Calculated properties

[r2SCAN] tetragonal CrGaZn2 (space group P4/mmm): K0 = 97 GPa